## Sc3ZrN3 (space group Cm), spin-orbit: if heavy
isotropic Eliashberg theory in r2SCAN results
superconducting critical temperature Tc (isotropic Migdal–Eliashberg, r2SCAN, with any spin–orbit coupling correction): 2.5 K

## Ag₅Mn₄Ga₅CrTe₁₅ (space group Cm, No. 8), temperature: 300
Boltzmann equation in r2SCAN results
remark: without scattering by spins
average κL at 300 K (BTE, r2SCAN): 1.17 W m-1 K-1
r2SCAN BTE phonon thermal conductivity κph in the direction of poorest heat conduction at 300 K: 0.93 W m-1 K-1
lattice thermal conductivity anisotropy ratio κ_max/κ_min at 300 K (BTE, r2SCAN): 1.39

## MgNi(BO₃)₂ (space group R3̄, No. 148)
r2SCAN+U results
heat of formation: -2.15 eV/atom

## La₃BiThO₄Te (space group P4/nmm, No. 129), temperature: 300
hybrid DFT (HSE06) results
c-axis lattice thermal conductivity at 300 K from the Boltzmann transport equation with HSE06: 1.88 W m-1 K-1